Simulation summary

Crystal	Symmetry	Theory	Conduction-band effective mass [m₀]
Y2GaN3	Cm	GGA-PBEsol	0.27